Task: estimate the r²SCAN+rVV10 result for the band of the Hf-N stretch of N bonded to two C and Hf (mixed with the rock of CH3 bonded to C; 2 modes per cell) at the reacting site after the step O-H* + O-Hf(NEtMe)3* → (O)2Hf(NEtMe)2* + HNEtMe (earlier: Hf(NEtMe)4 binds at O-H and loses NEtMe as HNEtMe) on amorphous SiO₂ with 4.1 OH/nm² (1.5 nm² cell) (remark: not checked against measurements; one small patch, and a learned potential made the glass; the product may have lower forms).
Answer: infrared intensity I⊥ (per cell, field perpendicular to the surface plane) 11 km/mol

Q: What does rev-vdW-DF2 give for the band of the bend of SiH bonded to three Si (mixed with the rock of BH2 bonded to Si; 7 modes per cell) at the reacting site after the step BH3(g) → BH2* + H* (at two bonded surface atoms (bare Si and bare Si)) on Si(110) covered with hydrogen except at the reacting site (1.3 nm² cell) (remark: not checked against measurements; the product may have lower forms)?
A: The infrared intensity I⊥ (per cell, field perpendicular to the surface plane) is 2.8 km/mol.